Calculated properties

Crystal & Symmetry & System & Theory & Remark & Result \\
\hline
CO adsorbed on fluorinated anatase TiO$_{2}$(001) with 4.7 terminal F per nm² & - & coverage 0.78 per nm², intact & HSE06-D3//r2SCAN+rVV10 & not checked against measurements; the real surface's reconstruction is left out & adsorption energy, defined as E(adsorbate/surface) − E(surface) − E(free adsorbate) -0.12 eV \\
HfZrO$_{4}$ & Pc, no. 7 & Zr-site Al complexed with Zr-site La ($\mathrm{Al_{Zr}}$–$\mathrm{La_{Zr}}$), polar orthorhombic phase, Hf and Zr in alternate (001) planes, charge -1, spin 1/2, about C1 symmetry, nucleus: Al with 4 O at 1.82 to 1.87 Å, part of the defect, 2.82 Å from the atom with the most spin & PBEsol on HSE06 geometries & this charge is never the stable one & ²⁷Al quadrupolar coupling constant -8.81 MHz; N↑ − N↓ in the atom's Voronoi cell -0.004 electrons \\
diamond (C) & - & O at a substitutional site complexed with Sn at a substitutional site ($\mathrm{O_{C}}$–$\mathrm{Sn_{C}}$), in its lowest form at each charge & DD-r2SCAN & - & lowest eigenvalue of the elastic dipole tensor in charge state 0 (positive for lattice expansion) 25.0 eV; middle principal value of the elastic dipole tensor P$_{ij}$ at q = 0 (positive = expands the crystal) 50.3 eV; maximum eigenvalue of the elastic dipole tensor P$_{ij}$ for q = 0 (positive = expansive) 82.5 eV \\
the third intermediate in the aqueous oxidation of the Al-P bond of AlCl2(H2O)-PH2 (a cluster model of AlP) by H2O2 & - & 3 further explicit waters, etchant at 1 mol/L, multistep oxidation; at this point: with the bond whole and a new group other than water on the metal & ωB97M-V/SMD//B3LYP-D4 & - & Wiberg bond index (WBI) for the Al-P bond to the departing group 0.46; IAO charge on the central Al atom 1.08 e; intrinsic atomic orbital (IAO) charge of the departing phosphorus 0.23 e \\
amorphous InZnO_x (In/Zn = 1/1) & - & O atom (bonded to 3 In and 1 Zn; 2.44 Å from the defect) at an O vacancy with one H 2.3 Å away (charge -1; as H on metal; the missing O was bonded to 1 In and 3 Zn; the metals nearest to the vacant site are In at 1.5 Å, Zn at 1.7 Å, Zn at 1.9 Å, Zn at 2.4 Å and Zn at 3.4 Å) & HSE06 on r2SCAN geometries & such values missed their lab check; a learned potential made the glass; it may ionize in a larger cell; metals trap two of the electrons, and in HSE06 such forms are almost never as stable as charge +1; the sign means little, as η is near 1 & oxygen-17 quadrupolar coupling C_Q 0.70 MHz \\
bare Cu(111) surface & - & C atom (bonded to 3 H and C; one of 3 alike) of intact adsorbed (3-aminopropyl)triethoxysilane, coverage 0.67 per nm² & r2SCAN on r2SCAN+rVV10 geometries & - & Q$_{Bader}$ of C (ground state) 0.02 e; final-state Bader charge of C, including the core-hole charge -1.12 e; screening electrons gained by the adsorbate with the core hole (Bader count, which overstates charge transfer) 0.28; initial-state ΔBE(C 1s) range across like atoms (max − min) 0.11 eV \\
the reaction AlH2(Cp)* → AlH(Cp)* + H* on Al/Ru-terminated RuAl(110) & - & - & rev-vdW-DF2 & this method puts whole depositions too far uphill; an adsorbate's ring lies on the surface, and has nearly left its metal & energy change of the surface reaction, each species adsorbed on its own 0.07 eV \\
amorphous GeS2 & - & one triplet O2 molecule, at one cell's lowest site, centred 3.28 Å from the nearest atom of the undisturbed glass, closest contact O to Ge 3.02 Å, at rest & r2SCAN+rVV10 & a learned potential made the glass; the search can miss sites where the gas takes an electron or reacts & overall charge on the molecule by Bader partitioning -0.06 e; molecular spin population as a fraction of that of the isolated molecule 0.98; separation of the bonded atoms in the molecule 1.227 Å; max. atomic displ. (host atoms) 0.14 Å; strain energy of the glass network 0.01 eV \\
Co(CH$_{2}$N$_{5}$)(OH)(H$_{2}$O)$_{4}$⁺ (aq) & - & octahedral, singlet, ligand bound by 1 ring N; ligand, in any protonation state: 5-aminotetrazolate & ωB97M-V/SMD//B3LYP-D4 with no outer waters & a structure keeps a stray imaginary mode & Wiberg bond order between cobalt and the coordinated ring nitrogen 0.47; bond order between cobalt and coordinated OH⁻ from Wiberg analysis 0.61; minimum cobalt–water Wiberg bond index 0.23; largest Wiberg index between cobalt and any aqua ligand 0.34 \\
reaction Sc(Me-amd)Cp2* → ScCp2* + Me-amd* on Al/Sc-terminated Al3Sc(111) precovered with 2.0 Me-amd per nm² & - & 2.03 nm² cell, Me-amd: N,N'-dimethylacetamidinate & RPBE//rev-vdW-DF2 & - & E$_{a}$,app (from the gas-phase reactant) 4.72 eV \\
the reaction Ti(C6H6)2* → Ti(C6H6)* + C6H6* on Si-terminated C54-TiSi2(111) precovered with 8.8 Cl per nm² & - & 1.82 nm² cell & harmonic transition-state theory on rev-vdW-DF2 & this method missed its lab check on clean surfaces' barriers; the surface itself rearranges; an adsorbed state may be short-lived; the layer has a lower arrangement that the search missed; the barrier may be far too high, as the path may not begin at the reactant's lowest pose; the layer rearranges into a higher form than its reference, and a lower one may exist; may include a further rebuilding of the surface; DFT didn't follow the whole path; may be too fast, as any rise to the separated fragments isn't counted & lg(k$_{fwd}$/s⁻¹) at 200 °C 8.0; lg(k$_{fwd}$/s⁻¹) at 300 °C 8.8; lg(k$_{fwd}$/s⁻¹) at 400 °C 9.4 \\
GaN(10-10) passivated by one NH$_{2}$ on each outermost Ga and one H on each outermost N, with 8.1 HF per nm² adsorbed & - & reaction HF(g) → HF(surface, split or whole), 0.99 nm² cell & HSE06//r2SCAN+rVV10 & not checked against measurements & cumulative average reaction energy up to this coverage, starting from zero -1.13 eV; average reaction energy from 6.1 per nm² to this coverage -0.95 eV \\
bare monoclinic HfO2(001) & - & surface Hf atom (bonded to 4 O, and to O of the adsorbate; 0.7 Å below the adsorbate-free surface's top heavy atom) beside intact adsorbed AlMe2(OiPr), coverage 0.95 per nm² & r2SCAN on r2SCAN+rVV10 geometries & the surface is metastable, as it has a lower form; at best metastable, as a reacted form is lower; a bond of the surface opens & Q$_{Bader}$ of Hf (ground state) 2.56 e; final-state Bader charge of Hf, including the core-hole charge 2.70 e \\
monoclinic Ga$_{2}$O$_{3}$ & - & Ga-site Be complexed with a vacant O site ($\mathrm{Be_{Ga}}$–$\mathrm{Va_{O}}$), on the Ga site with 4 O neighbours at a mean 1.84 Å and the O site with 3 Ga neighbours at a mean 1.91 Å, net spin 1 μB at charge 0 and 0 μB at charge -1, in a metastable form at charge -1 & HISS & one charge is never the lowest (negative U); such values missed their lab check & relaxation energy in charge state 0, from the equilibrium geometry of charge state -1 2.17 eV; S (q = 0, from the q = -1 geometry) 77; effective vibrational energy ħΩ of the charge 0 state along the 0/-1 configuration coordinate 26 meV; effective vibrational energy ħΩ of the charge -1 state along the 0/-1 configuration coordinate 24 meV \\
bare TiN(100) & - & Mo atom (bonded to O and 4 Cl, and to N of the surface) of intact adsorbed MoOCl4, coverage 0.86 per nm² & PBEsol ΔSCF on r2SCAN+rVV10 geometries & its lab check passed, but had no case like this; partly dissociated, with a bond stretched by over 18%; may be in another magnetic state; its calibration, in a metal, may not carry over; less sure for a transition metal in a compound & binding energy of the Mo 3d5/2 photoemission line (zero at the Fermi level, calibrated using one measured line) 228.61 eV \\
(100) silicon with a 2×1 dimer reconstruction and every dimer atom singly F-terminated & - & etch step CF3(g) → CF3 (on the site's neighbour Si), with none of the surface's bonds parted (the first reaction of CF3• near the Si-Si back bond of (*Si)2(*SiF)SiF), 1.18 nm² cell & r2SCAN+rVV10 & its k-points omit Γ, so the gap may be too wide & HOMO level of the slab before the etch step (E$_{vac}$ = 0) -6.77 eV; pre-reaction lowest unoccupied energy level of the slab with respect to vacuum -5.34 eV \\
amorphous GaZnO_x (Ga/Zn = 1/1) & - & O atom (bonded to 1 Ga and 2 Zn; to 1 Ga and 3 Zn without the defect; 3.89 Å from the defect) at interstitial H (charge -1; as a hydroxyl; nearest metals Zn at 2.4 Å, Zn at 2.5 Å, Ga at 2.6 Å, Ga at 2.7 Å and Zn at 2.7 Å) & DFT (r2SCAN) & such values missed their lab check; a learned potential made the glass; metals trap two of the electrons; includes a lasting rearrangement of the glass & oxygen-17 quadrupolar coupling C_Q 4.42 MHz; electric-field-gradient (EFG) asymmetry η 0.79 \\
α-cristobalite SiO2(101) with 4.9 single silanols per nm² & - & reaction O-Mg(C5H5)* + O3 → O-Mg(C5H5O3)* (oxidant's insertion; following O-H* + MgCp2 → O-Mg(C5H5)* + CpH; the grafted Mg is bonded to one O and one OH of the surface), 1.63 nm² cell & rev-vdW-DF2//r2SCAN+rVV10 & not checked against measurements; other bonds change too & reaction energy with the separated reactants as the zero of energy, to the product -2.93 eV \\
antipolar Pbca phase of HfO$_{2}$ with 3.12% cation-site Sc and 1.56% anion-site H substitution & - & stress-free, one quasi-random Hf31ScO63H cell & r2SCAN+rVV10 & - & volume per cation 32.85 Å3 \\
amorphous InGaZnO4 (cooled at 3 K/ps) & - & Zn atom (bonded to 5 O; 3.99 Å from the defect) at an O vacancy (charge +2; the missing O was bonded to 2 Ga and 2 Zn; nearest metals Ga at 2.1 Å, Zn at 2.2 Å, Zn at 2.3 Å, Ga at 2.4 Å and In at 3.4 Å) & DFT (r2SCAN) & such values missed their lab check; a learned potential made the glass & zinc-67 quadrupolar coupling C_Q -21.6 MHz; electric-field-gradient (EFG) asymmetry η 0.17 \\
gas-phase dissociative ionization e⁻ + LaH(NEtMe)2 → La(NEtMe)2⁺ (rearranged) + H + 2 e⁻ & - & - & PBE0-D3(BJ)//ωB97X-D3(BJ) & not checked against measurements & E$_{th}$ (thermochemical, 0 K) 7.26 eV \\
Ta–O bond cleavage in TaO(OH)$_{2}$-OTaO(OH)$_{2}$ (a cluster model of Ta$_{2}$O$_{5}$) by HF in aqueous solution & - & no further explicit waters, etchant at 1 mol/L, a path on which the metal first binds the new group & ωB97M-V/SMD//B3LYP-D4 & this method missed its lab check; includes the metal's uptake of water; the metal may hold too few waters; forms with a further bridge, which can be much lower, were left out & G$_{rel}$ of the reactant complex (RC) at 25 °C, with the infinitely separated reactants set to zero -5.7 kJ/mol; first transition-state free energy with respect to infinitely separated reactants (tantalum–fluorine bond formation and hydrogen transfer, 25 °C) -3.1 kJ/mol; Gibbs energy with respect to the infinitely separated reactants of the intermediate with the bond intact and a new group other than water coordinated to the metal at 25 °C -69.6 kJ/mol; Gibbs free energy change ΔG on going from the separated reactants to the second TS (Ta–O scission) at 25 °C 1.7 kJ/mol; G(product complex) − G(separated reactants) at 25 °C -12.6 kJ/mol \\
amorphous phase of In-Ga-Zn-O with 1:3:6 cation stoichiometry & - & Zn atom (with a share of the trapped electrons; neighbours O at 1.91 and 1.91 Å; nearest metal Ga at 2.45 Å; 1.52 Å from the defect) at an O vacancy (charge 0; the missing O was bonded to 1 Ga and 3 Zn; nearest metals Zn at 1.5 Å, Ga at 1.6 Å, Zn at 2.0 Å, Zn at 2.7 Å and Zn at 3.5 Å) & HSE06 on r2SCAN geometries & such values missed their lab check; a learned potential made the glass & zinc-67 quadrupolar coupling C_Q 51.1 MHz; electric-field-gradient (EFG) asymmetry η 0.33 \\
incorporated water (one molecule, as H2O or two hydroxyls) in amorphous In-Ga-Zn-O with [In]:[Ga]:[Zn] = 2:1:2 & - & mean over sites beside voids, Fermi level at the conduction band minimum, against water vapour & HISS & a learned potential made the glass; not checked against measurements, and a related check on crystals missed; without dispersion & formation energy for the two-OH form at charge 0 -0.93 eV \\
4H-SiC & - & Si-site Be complexed with Si-site Be ($\mathrm{Be_{Si}}$–$\mathrm{Be_{Si}}$), in its lowest form at each charge & HSEsol & not checked against measurements & charge-state -1 relaxation volume, Fermi level pinned to the valence band edge -0.5 Å3; ΔV$_{rel}$ (q = -1, E$_{F}$ = E$_{C}$) -0.8 Å3; strain derivative of the defect formation energy, dE_f/dε, for biaxial tension in the (001) plane, q = -1, E$_{F}$ at the VBM 91 meV/%; strain derivative of the defect formation energy for uniaxial stress along [100] (tensile strain positive), charge state -1, E$_{F}$ at the VBM, minimum over defect orientations 20 meV/%; max ∂E$_{form}$/∂ε for [100] uniaxial stress, tension positive, maximum taken over orientations, charge state q = -1, ε$_{F}$ = VBM 62 meV/% \\
cuprite (Cu$_{2}$O) & - & P interstitial ($\mathrm{P_{i}}$), in the lowest form on its migration path & hybrid DFT (HSE06) & a rival form or path lies close; not checked against measurements & minimum principal component of the elastic dipole tensor, charge state +1, Fermi level at the valence band maximum (positive for expansion) 11.0 eV; middle eigenvalue of the elastic dipole tensor, charge state +1, E$_{F}$ at the valence band maximum (positive for lattice expansion) 12.3 eV; P$_{max}$(q = +1, E$_{F}$ = E$_{VBM}$), largest eigenvalue of the elastic dipole tensor (positive = expansion) 12.8 eV \\
an O vacancy with added 2 F near the interface of orthorhombic Hf0.5Zr0.5O2(100) on amorphous Al2O3 & - & 0.7 Å into the amorphous Al2O3 from interface 1 & TASK & one site in one model; a metastable level in HSE06; the glass itself may hold the carrier; the same calculation in HSE06 missed its lab check & trap energy above the o-Hf$_{0.5}$Zr$_{0.5}$O$_{2}$ valence band maximum, +1/0 transition 0.52 eV \\
the aqueous equilibrium [Zr(OH)2(H2O)6]²⁺ + C2H5NO2 ⇌ [Zr(C2H4NO2)(OH)(H2O)4]²⁺ + 3 H2O & - & ligand, in any protonation state: acetohydroxamate & ωB97M-V/SMD//B3LYP-D4 with 12 explicit outer waters plus a DLPNO-CCSD(T) correction found without them & not checked against measurements, and ωB97M-V/SMD's mean absolute error on binding constants is 2.5 log units & base-10 logarithm of the equilibrium constant at 25 °C 8.4 \\
CH$_{3}$CH(CH$_{3}$)OH* → CH$_{3}$CH(CH$_{2}$)OH* + H* on Ru(0001) with 0.6 p-cymene molecules per nm² preadsorbed & - & 1.59 nm² cell, cymene: p-cymene & rev-vdW-DF2 & - & d(C–H) at the transition state for the bond being cleaved 1.50 Å; rigid-slab imaginary frequency at the first-order saddle point, given as a positive number 963 1/cm; net QTAIM charge on the adsorbate in the transition state -0.15 e; zero-point vibrational energy correction to the forward reaction barrier -0.15 eV \\
SiF(OCH$_{3}$)$_{3}$ + CH$_{3}$OH → Si(OCH$_{3}$)$_{4}$ + HF (gas-phase protonolysis) & - & - & ωB97X-D3(BJ) & - & entropy of the singlet transition state relative to the separated reactants at 298 K and 1 bar -182.8 J/(mol K); ΔZPE‡ (singlet, relative to separated reactants) 1.5 kJ/mol \\
hexagonal La2O3 & P-3m1 & Zn on La's site, charge +1, spin 1, about Cs symmetry, nucleus: La with 7 O at 2.35 to 2.81 Å, 2.76 Å from the atom with the most spin, mean of 2 alike & hybrid DFT (HSE06) & a lower, rearranged state exists; the isotropic part lacks core polarization & smallest-magnitude principal value of the HFC tensor A(¹³⁹La) -6.24 MHz; lanthanum-139 principal hyperfine constant A$_{2}$ (second largest in magnitude) -6.57 MHz; ¹³⁹La A-tensor principal component (largest in magnitude) -8.30 MHz \\
bare Co(0001) & - & ordered monolayer of the alcohol C10H5F17O (R-OH → RO* + ½ H2, R = 1H,1H,2H,2H-perfluorodecyl) & BEEF-vdW on rev-vdW-DF2 geometries & not checked against measurements; a small difference, which magnifies errors & reaction energy per additional molecule as coverage goes from 2.72 to 3.17 nm⁻² (negative if favourable) -1.1 eV; reaction energy per additional molecule as coverage goes from 3.17 to 3.81 nm⁻² (negative if favourable) -1.5 eV \\